First-principles data

Crystal & Case & Functional & Remark & Result \\
\hline
InP(110) (clean surface) & surface In atom (bonded to 3 P, and to Cl of the adsorbate; 0.3 Å below the adsorbate-free surface's top heavy atom) beside the adsorbed product of the step HfCl4 → HfCl3* + Cl*, surface coverage 0.68 nm⁻² & PBEsol ΔSCF on r²SCAN+rVV10 geometries & its lab check passed, but had no case like this; the product may have lower forms & core-level In 3d5/2 binding-energy shift (relative to the substrate's own line) 0.06 eV \\
(101) face of alpha-cristobalite SiO2 carrying 4.9 hydroxyls per square nanometre as single silanols & In atom (in C6H19HfInN3O2; bonded to 2 O and N, and to 2 O of the surface) of the adsorbed product of the step In-O-H* + Hf(NMe2)4 → In-O-Hf(NMe2)3* + HNMe2 (earlier: InMe3 binds at O-H and loses Me as CH4, then H2O replaces the grafted group's Me with OH, releasing CH4 (twice)), surface coverage 0.61 nm⁻² & r²SCAN ΔSCF on r²SCAN+rVV10 geometries & not checked against measurements; the product may have lower forms & core-level In 3d5/2 binding-energy shift (relative to In bonded to 3 C in gaseous InMe3) 0.38 eV; initial-state part of the In 3d5/2 shift (relative to In bonded to 3 C in gaseous InMe3) 1.11 eV; final-state (screening) part of the In 3d5/2 shift (relative to In bonded to 3 C in gaseous InMe3) -0.73 eV \\
OH-terminated amorphous InGaZnO4 (6.9 OH nm⁻²) & surface In atom (bonded to 4 O, and to Cl of the adsorbate; 1.3 Å below the adsorbate-free surface's top heavy atom) beside intact adsorbed TiCl4, surface coverage 0.86 nm⁻² & HSE06 ΔSCF on r²SCAN+rVV10 geometries & its lab check passed, but had no case like this; one small patch, and a learned potential made the glass; the surface is metastable, as it has a lower form; a bond of the surface opens & core-level In 3d5/2 binding-energy shift (relative to the substrate's own line) 0.77 eV \\
bare (111) surface of cubic bixbyite In2O3 & surface In atom (bonded to 4 O, and to Cl of the adsorbate; 1.0 Å below the adsorbate-free surface's top heavy atom) beside reacted MoO2Cl2 (split into ClMoO2 (on In and O) and Cl (on In)), surface coverage 0.56 nm⁻² & PBEsol ΔSCF on r²SCAN+rVV10 geometries & its lab check passed, but had no case like this; other products may be lower & core-level In 3d5/2 binding-energy shift (relative to the substrate's own line) 0.55 eV \\